the reaction cyclo[C(O)CHCH2CHCHCHCHCH]* → cyclo[C(O)CCH2CHCHCHCHCH]* + H* on Rh(100) / harmonic transition-state theory on optB88-vdW//rev-vdW-DF2 (remark: the same calculation in rev-vdW-DF2 missed its lab check on barriers) / log10 of the forward rate constant in s⁻¹ at 200 °C: 3.0 / log10 of the forward rate constant in s⁻¹ at 300 °C: 4.8 / log10 of the forward rate constant in s⁻¹ at 400 °C: 6.1 / log10(k<sub>rev</sub>/s⁻¹) at 300 °C, per site at unit coverages: 8.3
reaction N2H4* → 2 NH2* on Ru(0001) precovered with 1.3 chd per nm², 1.59 nm² cell, chd: 1,3-cyclohexadiene / harmonic transition-state theory on optB88-vdW//rev-vdW-DF2 (remark: the same calculation in rev-vdW-DF2 missed its lab check on clean surfaces' barriers; the search may have missed a lower arrangement of the layer) / log10 of the forward rate constant in s⁻¹ at 200 °C: 11.7 / log10 of the forward rate constant in s⁻¹ at 300 °C: 11.9 / log10 of the forward rate constant in s⁻¹ at 400 °C: 12.2 / log10(k<sub>rev</sub>/s⁻¹) at 300 °C, per site at unit coverages: -4.8